Computed values

Within r²SCAN, CuIn5S4Se4 [Cmm2] (-4.5% uniaxial strain along [010]) is found to have a longest distance from In to its first shell of neighbours of 2.640 Å and a mean transverse strain of 1.080 %.